Simulation summary

formula & space group & theory & remark & maximum zone-center phonon frequency (no LO-TO splitting) [cm⁻¹] \\
\hline
cubic TaRhPb intermetallic & #216 & DFT (LDA) & without LO-TO splitting & 212 \\